formula; case; functional; remark; result
Mo on W's site in amorphous W50Si20N30; mean over sites; RPBE on r2SCAN geometries; "not checked against measurements; a learned potential made the glass; sites were chosen for an easy hop of the host's atom"; "binding energy with an adjacent tungsten vacancy, positive when binding is favorable 0.04 eV; migration barrier into a neighboring W vacancy 1.05 eV; vacancy-hop activation energy relative to W self-diffusion (migration barrier difference minus binding energy) -0.13 eV"
Ga_W in a-W2N; mean over sites; RPBE on r2SCAN geometries; "not checked against measurements; a learned potential made the glass; sites were chosen for an easy hop of the host's atom"; binding energy with an adjacent tungsten vacancy, positive when binding is favorable 0.10 eV
Ta_W in a-WN; mean over sites; RPBE on r2SCAN geometries; "not checked against measurements; a learned potential made the glass; some hops differ from the host atom's; sites were chosen for an easy hop of the host's atom"; "binding energy with an adjacent tungsten vacancy, positive when binding is favorable -0.01 eV; vacancy-hop activation energy relative to W self-diffusion (migration barrier difference minus binding energy) -0.07 eV"
Ir_W in a-WSi2; mean over sites; PBEsol on r2SCAN geometries; "not checked against measurements; a learned potential made the glass; sites were chosen for an easy hop of the host's atom"; "binding energy with an adjacent tungsten vacancy, positive when binding is favorable 0.43 eV; migration barrier into a neighboring W vacancy 1.90 eV; vacancy-hop activation energy relative to W self-diffusion (migration barrier difference minus binding energy) -0.88 eV"
Ir_W in a-WN; mean over sites; PBEsol on r2SCAN geometries; "not checked against measurements; a learned potential made the glass; some hops differ from the host atom's; only 2 sites gave a value; sites were chosen for an easy hop of the host's atom"; "binding energy with an adjacent tungsten vacancy, positive when binding is favorable 0.42 eV; vacancy-hop activation energy relative to W self-diffusion (migration barrier difference minus binding energy) -0.38 eV"
Al on W's site in amorphous W36Si14N50; mean over sites; PBEsol on r2SCAN geometries; "not checked against measurements; a learned potential made the glass; only 1 site gave a value; sites were chosen for an easy hop of the host's atom"; "binding energy with an adjacent tungsten vacancy, positive when binding is favorable 0.46 eV; vacancy-hop activation energy relative to W self-diffusion (migration barrier difference minus binding energy) -0.92 eV"
Ru_W in a-W36Si14N50; mean over sites; DFT-r2SCAN; "not checked against measurements; a learned potential made the glass; only 2 sites gave a value; sites were chosen for an easy hop of the host's atom"; binding energy with an adjacent tungsten vacancy, positive when binding is favorable -0.21 eV
Hf on W's site in amorphous W2N; mean over sites; PBEsol on r2SCAN geometries; "not checked against measurements; a learned potential made the glass; sites were chosen for an easy hop of the host's atom"; "binding energy with an adjacent tungsten vacancy, positive when binding is favorable 0.36 eV; vacancy-hop activation energy relative to W self-diffusion (migration barrier difference minus binding energy) -1.30 eV"
Mo_W in a-W39Si23N38; mean over sites; PBEsol on r2SCAN geometries; "not checked against measurements; a learned potential made the glass; sites were chosen for an easy hop of the host's atom"; "binding energy with an adjacent tungsten vacancy, positive when binding is favorable -0.05 eV; migration barrier into a neighboring W vacancy 1.29 eV; vacancy-hop activation energy relative to W self-diffusion (migration barrier difference minus binding energy) -0.09 eV"
Au_W in a-W2C; mean over sites; RPBE on r2SCAN geometries; "not checked against measurements; a learned potential made the glass; only 1 site gave a value; sites were chosen for an easy hop of the host's atom"; "binding energy with an adjacent tungsten vacancy, positive when binding is favorable -0.68 eV; vacancy-hop activation energy relative to W self-diffusion (migration barrier difference minus binding energy) 0.70 eV"
Ag on W's site in amorphous W4N; mean over sites; RPBE on r2SCAN geometries; "not checked against measurements; a learned potential made the glass; only 2 sites gave a value; sites were chosen for an easy hop of the host's atom"; "binding energy with an adjacent tungsten vacancy, positive when binding is favorable 0.47 eV; migration barrier into a neighboring W vacancy 0.20 eV; vacancy-hop activation energy relative to W self-diffusion (migration barrier difference minus binding energy) -1.15 eV"
Ti_W in a-W4N; mean over sites; PBEsol on r2SCAN geometries; "not checked against measurements; a learned potential made the glass; sites were chosen for an easy hop of the host's atom"; binding energy with an adjacent tungsten vacancy, positive when binding is favorable 0.16 eV
Cu_W in a-Ta40W35Si25; mean over sites; RPBE on r2SCAN geometries; "not checked against measurements; a learned potential made the glass; only 1 site gave a value; sites were chosen for an easy hop of the host's atom"; "binding energy with an adjacent tungsten vacancy, positive when binding is favorable 0.27 eV; migration barrier into a neighboring W vacancy 1.93 eV; vacancy-hop activation energy relative to W self-diffusion (migration barrier difference minus binding energy) -0.93 eV"
Al_W in a-W50Si20N30; mean over sites; RPBE on r2SCAN geometries; "not checked against measurements; a learned potential made the glass; some hops differ from the host atom's; only 2 sites gave a value; sites were chosen for an easy hop of the host's atom"; "binding energy with an adjacent tungsten vacancy, positive when binding is favorable 0.32 eV; vacancy-hop activation energy relative to W self-diffusion (migration barrier difference minus binding energy) -1.25 eV"
Al on W's site in amorphous W4N; mean over sites; PBEsol on r2SCAN geometries; "not checked against measurements; a learned potential made the glass; sites were chosen for an easy hop of the host's atom"; "binding energy with an adjacent tungsten vacancy, positive when binding is favorable 0.19 eV; migration barrier into a neighboring W vacancy 0.32 eV; vacancy-hop activation energy relative to W self-diffusion (migration barrier difference minus binding energy) -0.60 eV"
Al_W in a-Ta40W35Si25; mean over sites; PBEsol on r2SCAN geometries; "not checked against measurements; a learned potential made the glass; only 1 site gave a value; sites were chosen for an easy hop of the host's atom"; "binding energy with an adjacent tungsten vacancy, positive when binding is favorable 0.08 eV; migration barrier into a neighboring W vacancy 1.76 eV; vacancy-hop activation energy relative to W self-diffusion (migration barrier difference minus binding energy) -1.06 eV"
Pd on W's site in amorphous W2N; mean over sites; RPBE on r2SCAN geometries; "not checked against measurements; a learned potential made the glass; sites were chosen for an easy hop of the host's atom"; binding energy with an adjacent tungsten vacancy, positive when binding is favorable 0.05 eV
K_W in a-WN; mean over sites; PBEsol on r2SCAN geometries; "not checked against measurements; a learned potential made the glass; only 2 sites gave a value; sites were chosen for an easy hop of the host's atom"; binding energy with an adjacent tungsten vacancy, positive when binding is favorable 0.31 eV
B_W in a-W2N; mean over sites; DFT-r2SCAN; "not checked against measurements; a learned potential made the glass; some hops differ from the host atom's; only 1 site gave a value; sites were chosen for an easy hop of the host's atom"; "binding energy with an adjacent tungsten vacancy, positive when binding is favorable 0.02 eV; vacancy-hop activation energy relative to W self-diffusion (migration barrier difference minus binding energy) -0.01 eV"
Rh_W in a-W36Si14N50; mean over sites; RPBE on r2SCAN geometries; "not checked against measurements; a learned potential made the glass; some hops differ from the host atom's; only 2 sites gave a value; sites were chosen for an easy hop of the host's atom"; binding energy with an adjacent tungsten vacancy, positive when binding is favorable 0.14 eV
Cu_W in a-W36Si14N50; mean over sites; DFT-r2SCAN; "not checked against measurements; a learned potential made the glass; only 1 site gave a value; sites were chosen for an easy hop of the host's atom"; binding energy with an adjacent tungsten vacancy, positive when binding is favorable 0.50 eV
In_W in a-WN; mean over sites; DFT-r2SCAN; "not checked against measurements; a learned potential made the glass; only 1 site gave a value; sites were chosen for an easy hop of the host's atom"; "binding energy with an adjacent tungsten vacancy, positive when binding is favorable 0.60 eV; vacancy-hop activation energy relative to W self-diffusion (migration barrier difference minus binding energy) -1.94 eV"
Al on W's site in amorphous W64B20N16; mean over sites; DFT-r2SCAN; "not checked against measurements; a learned potential made the glass; some hops don't start from their lowest state; sites were chosen for an easy hop of the host's atom"; binding energy with an adjacent tungsten vacancy, positive when binding is favorable 0.22 eV
Ta on W's site in amorphous W2N; mean over sites; DFT-r2SCAN; "not checked against measurements; a learned potential made the glass; sites were chosen for an easy hop of the host's atom"; "binding energy with an adjacent tungsten vacancy, positive when binding is favorable 0.08 eV; vacancy-hop activation energy relative to W self-diffusion (migration barrier difference minus binding energy) -0.68 eV"
Be on W's site in amorphous W2N; mean over sites; RPBE on r2SCAN geometries; "not checked against measurements; a learned potential made the glass; sites were chosen for an easy hop of the host's atom"; "binding energy with an adjacent tungsten vacancy, positive when binding is favorable -0.12 eV; vacancy-hop activation energy relative to W self-diffusion (migration barrier difference minus binding energy) -0.77 eV"
Sn_W in a-W2N; mean over sites; PBEsol on r2SCAN geometries; "not checked against measurements; a learned potential made the glass; sites were chosen for an easy hop of the host's atom"; binding energy with an adjacent tungsten vacancy, positive when binding is favorable 0.57 eV
Ag_W in a-W2N; mean over sites; PBEsol on r2SCAN geometries; "not checked against measurements; a learned potential made the glass; sites were chosen for an easy hop of the host's atom"; binding energy with an adjacent tungsten vacancy, positive when binding is favorable 0.19 eV
Ru_W in a-WSi2; mean over sites; DFT-r2SCAN; "not checked against measurements; a learned potential made the glass; sites were chosen for an easy hop of the host's atom"; "binding energy with an adjacent tungsten vacancy, positive when binding is favorable 0.20 eV; migration barrier into a neighboring W vacancy 2.20 eV; vacancy-hop activation energy relative to W self-diffusion (migration barrier difference minus binding energy) -0.54 eV"
Rh_W in a-W64B20N16; mean over sites; DFT-r2SCAN; "not checked against measurements; a learned potential made the glass; sites were chosen for an easy hop of the host's atom"; "binding energy with an adjacent tungsten vacancy, positive when binding is favorable 0.12 eV; migration barrier into a neighboring W vacancy 0.70 eV; vacancy-hop activation energy relative to W self-diffusion (migration barrier difference minus binding energy) -0.30 eV"
Ir_W in a-Ta40W35Si25; mean over sites; PBEsol on r2SCAN geometries; "not checked against measurements; a learned potential made the glass; only 2 sites gave a value; sites were chosen for an easy hop of the host's atom"; "binding energy with an adjacent tungsten vacancy, positive when binding is favorable 0.20 eV; migration barrier into a neighboring W vacancy 1.32 eV; vacancy-hop activation energy relative to W self-diffusion (migration barrier difference minus binding energy) -0.37 eV"
Al_W in a-W2N; mean over sites; PBEsol on r2SCAN geometries; "not checked against measurements; a learned potential made the glass; some hops don't start from their lowest state; sites were chosen for an easy hop of the host's atom"; binding energy with an adjacent tungsten vacancy, positive when binding is favorable 0.01 eV
Pt_W in a-W2N; mean over sites; PBEsol on r2SCAN geometries; "not checked against measurements; a learned potential made the glass; some hops differ from the host atom's; sites were chosen for an easy hop of the host's atom"; binding energy with an adjacent tungsten vacancy, positive when binding is favorable 0.09 eV